Simulation summary

Q: What does optB86b-vdW give for AsKSn (P63mc)?
A: The calculated least direct gap is 0.49 eV.

Task: estimate the r2SCAN+U result for BaCr2La2O9Ti (P-3m1).
Answer: calculated least direct gap 2.53 eV

Task: estimate the r2SCAN meta-GGA result for AsCdCs (P-6m2).
Answer: calculated least direct gap 0.23 eV

Q: What does r2SCAN meta-GGA give for Ca2IrO6Pb (R3)?
A: The calculated least direct gap is 0.63 eV.